PBEsol predicts that tetragonal NbRu in P4/mmm has a formation energy of -0.18 eV/atom. PBEsol predicts that hexagonal LiInSn in P6$_{3}$/mmc has a formation energy of -0.20 eV/atom. LAK gives TiNb4VN6 in Pmm2 (remark: doubtful: it includes the strain energy of another functional's geometry) a formation energy of -1.16 eV/atom. vdW-DF-cx predicts that cubic RuFe in Pm$\bar{3}$m has a formation energy of 0.19 eV/atom. TPSS gives rhombohedral GeBiSbS$_{4}$ in R3m (remark: doubtful: it includes the strain energy of another functional's geometry) a formation energy of -0.04 eV/atom. PET-OMat-S+D3(BJ) (machine-learned potential) gives hexagonal Al$_{2}$SeS in P$\bar{6}$m2 a formation energy of -0.77 eV/atom. PBE+U predicts that rhombohedral Sr$_{2}$VTeO$_{6}$ in R$\bar{3}$m has a formation energy of -2.42 eV/atom. PBE+U gives rhombohedral Li$_{4}$Co$_{3}$AlO$_{8}$ in R$\bar{3}$m a formation energy of -2.10 eV/atom. rSCAN predicts that hexagonal Ti$_{3}$SeS$_{2}$ in P$\bar{6}$m2 (remark: doubtful: it includes the strain energy of another functional's geometry) has a formation energy of -1.53 eV/atom. PBE gives CsHgMoS4 in F-43m (remark: doubtful: it includes the strain energy of another functional's geometry) a formation energy of -0.37 eV/atom. PBE+D3 gives 4H-silicon carbide (initially P63mc) (remark: doubtful: it includes the strain energy of another functional's geometry) a formation energy of -0.29 eV/atom. In experiments on SiC (P63mc), the formation enthalpy is -66.6 kJ/mol, or -0.345 eV/atom (4H). LDA gives NaCl-type gallium phosphide (remark: doubtful: it includes the strain energy of another functional's geometry) a formation energy of -0.04 eV/atom. In experiments on GaP (zincblende, F-43m), the formation enthalpy is -100.2 kJ/mol (298 K). PBE predicts that Co5AgNi4 in P3m1 (remark: doubtful: it includes the strain energy of another functional's geometry) has a formation energy of 0.14 eV/atom. LDA gives Pb3SSe2 in P-3m1 a formation energy of -0.55 eV/atom. PBE gives tetragonal MnFePd$_{6}$ in P4/mmm a formation energy of -0.17 eV/atom. PBEsol predicts that trigonal PtReSe$_{4}$ in P3m1 (remark: doubtful: it includes the strain energy of another functional's geometry) has a formation energy of -0.07 eV/atom. optB88-vdW predicts that orthorhombic La$_{2}$Ni$_{2}$GaAs in Imm2 has a formation energy of -0.78 eV/atom. PBE gives chalcopyrite CdSnSb$_{2}$ (remark: doubtful: it includes the strain energy of another functional's geometry) a formation energy of -0.03 eV/atom. r2SCAN gives orthorhombic Mg$_{5}$ZnO$_{6}$ in Cmmm a formation energy of -2.80 eV/atom. PBEsol predicts that hexagonal Y$_{3}$CF$_{5}$ in P$\bar{6}$2m has a formation energy of -2.88 eV/atom. rev-vdW-DF2 gives CoZrH3 in Cmcm a formation energy of -0.43 eV/atom. revPBE predicts that Lu6ZnSnC2 in P4/mmm (remark: doubtful: it includes the strain energy of another functional's geometry) has a formation energy of -0.50 eV/atom. rev-vdW-DF2 predicts that hexagonal SiGe in P6$_{3}$/mmc (remark: doubtful: it includes the strain energy of another functional's geometry) has a formation energy of 0.33 eV/atom. LDA predicts that Fe3IrPt3Ni5 in Pmmm (remark: doubtful: it includes the strain energy of another functional's geometry) has a formation energy of -0.03 eV/atom.